First-principles data

r2SCAN on r2SCAN+rVV10 geometries run on non-crystalline SiCN hydrogenated to 39 at.% H (cell formula Si36N22C28H54), reaction Si-C + NH3 → Si-NH2 + H-C of one molecule with one Si-C bond, representative scissile bond of 1.9 Å, attacked Si center bearing 1 N and 3 C, departing C bearing 1 H and 3 Si, angled 104°, 110° and 121° from that bond (remark: not checked against measurements; the glass is a bond-switching model) finished: energy of the molecule beside the bond before it reacts (relative to the free gas and the empty glass) = 0.39 eV